Computed values

Q: What does r²SCAN+rVV10 give for monoclinic BaSn3O4 (Cm, monoclinic) (lattice fixed to that of PbSn3O4)?
A: The mean electron effective mass is 2.31 electron masses.

Task: estimate the HSE06 result for a two-dimensional structure of bismuth(III) chloride.
Answer: ionization potential 8.5 eV